Mo12NbTa (R-3), +1.5% biaxial strain in the (0001) plane, other dimensions held
functional: SevenNet-l3i5 (machine-learned potential)
strain-induced change in total energy: 12.32 meV/atom
average in-plane stress (σxx + σyy)/2 (tensile > 0): 7.813 GPa

PbCuSiP3 (Cm)
functional: PET-OMat-S (machine-learned potential)
bulk elastic modulus: 68 GPa